With HSE06 (relaxed in HSE06), we obtain for V_O containing one H in amorphous In_1Ga_1Zn_2O_x (EF = CBM, chemical-potential references ½O2, ½H2) (remark: a learned potential made the glass; not checked against measurements; some of its traps are shallow in r2SCAN, and may ionise in a larger cell) a site-to-site standard deviation of the formation energy in charge state -1 of 0.52 eV. With HSE06 (relaxed in HSE06), we obtain for a single H atom trapped in an O vacancy in amorphous InGaZnO4, cooled at 270 K/ps (EF = CBM, chemical-potential references ½O2, ½H2) (remark: a learned potential made the glass; not checked against measurements) a site-to-site standard deviation of the formation energy in charge state +1 of 0.41 eV. Calculations on F on O's site in amorphous In-Ga oxide (In:Ga = 1:5) (Fermi level at the conduction band minimum, against ½F2 and ½O2) with DD-PBE0 (remark: a learned potential made the glass; not checked against measurements) yield a site-to-site standard deviation of the formation energy in charge state +1 of 0.47 eV. With HSE06 (relaxed in HSE06), we obtain for V_O in a-In-Ga-Zn-O (In:Ga:Zn = 3:1:1) (EF = E_CBM, μ = ½E(O2)) (remark: a learned potential made the glass; not checked against measurements) a site-to-site standard deviation of the formation energy in charge state +2 of 0.68 eV. With r²SCAN, we obtain for vacant O site in amorphous In–Zn oxide (In:Zn = 1:2) (EF = E_CBM, μ = ½E(O2)) (remark: a learned potential made the glass; not checked against measurements) a site-to-site standard deviation of the formation energy in charge state +2 of 0.62 eV. Calculations on an O vacancy binding two H atoms in amorphous In-Ga-Zn-O (In:Ga:Zn = 1:3:6) (EF = CBM, chemical-potential references ½O2, ½H2) with HSE06 (relaxed in HSE06) (remark: a learned potential made the glass; not checked against measurements) yield a site-to-site standard deviation of the formation energy in charge state +2 of 0.18 eV and a site-to-site standard deviation of the formation energy in charge state 0 of 0.38 eV. With HSE06 (relaxed in HSE06), we obtain for a substitutional H on an O site in amorphous indium gallium oxide (In/Ga = 1/2) (EF = CBM, chemical-potential references ½O2, ½H2) (remark: a learned potential made the glass; not checked against measurements; some of its traps are shallow in r2SCAN, and may ionise in a larger cell) a site-to-site standard deviation of the formation energy in charge state -1 of 0.58 eV. With DD-PBE0, we obtain for H at an interstitial site in amorphous In-Zn oxide (In:Zn = 5:1 at. ratio) (EF = E_CBM, μ = ½E(H2)) (remark: a learned potential made the glass; not checked against measurements) a site-to-site standard deviation of the formation energy in charge state +1 of 0.26 eV and an intersite standard deviation of the energy of formation at charge -1 (hydride centres only at charge -1) of 0.36 eV. With DD-PBE0, we obtain for H_i in a-In-Ga-Zn-O (In:Ga:Zn = 1:3:2) (EF = E_CBM, μ = ½E(H2)) (remark: a learned potential made the glass; not checked against measurements) a site-to-site standard deviation of the formation energy in charge state +1 of 0.23 eV and an intersite standard deviation of the energy of formation at charge -1 (hydride centres only at charge -1) of 0.23 eV. Calculations on N on O's site in amorphous In-Ga-Zn oxide (In:Ga:Zn = 2:1:3) (Fermi level at the conduction band minimum, against ½N2 and ½O2) with r²SCAN (remark: a learned potential made the glass; not checked against measurements, and a related check on crystals missed; a single hole may be bound too weakly) yield a site-to-site standard deviation of the formation energy in charge state 0 of 0.17 eV. Calculations on F on O's site in amorphous In-Ga-Zn oxide (In:Ga:Zn = 4:1:1) (Fermi level at the conduction band minimum, against ½F2 and ½O2) with HSE06 (remark: a learned potential made the glass; not checked against measurements; the sites that gave a value needn't be typical; some sites trap no further electrons; some of its traps are shallow in r2SCAN, and may ionise in a larger cell) yield a site-to-site standard deviation of the formation energy in charge state -1 of 0.75 eV. With HISS, we obtain for Cl at an interstitial site in amorphous In-Zn oxide (In:Zn = 1:1 at. ratio) (EF = E_CBM, μ = ½E(Cl2)) (remark: a learned potential made the glass; not checked against measurements) a site-to-site standard deviation of the formation energy in charge state -1 of 0.32 eV. With r²SCAN, we obtain for fluorine substituting for oxygen in amorphous indium gallium zinc oxide (In:Ga:Zn = 1:1:4) (EF = CBM, chemical-potential references ½F2, ½O2) (remark: a learned potential made the glass; not checked against measurements) a site-to-site standard deviation of the formation energy in charge state +1 of 0.30 eV. With HSE06, we obtain for F on O's site in amorphous In-Ga-Zn oxide (In:Ga:Zn = 1:4:1) (Fermi level at the conduction band minimum, against ½F2 and ½O2) (remark: a learned potential made the glass; not checked against measurements; some of its traps are shallow in r2SCAN, and may ionise in a larger cell) a site-to-site standard deviation of the formation energy in charge state -1 of 0.29 eV. With HISS, we obtain for interstitial F in amorphous In-Ga oxide (In:Ga = 2:1) (Fermi level at the conduction band minimum, against ½F2) (remark: a learned potential made the glass; not checked against measurements) a site-to-site standard deviation of the formation energy in charge state -1 of 0.46 eV. With r²SCAN, we obtain for Cl_i in a-In-Ga-Zn-O (In:Ga:Zn = 1:2:1) (EF = E_CBM, μ = ½E(Cl2)) (remark: a learned potential made the glass; not checked against measurements) a site-to-site standard deviation of the formation energy in charge state -1 of 0.58 eV.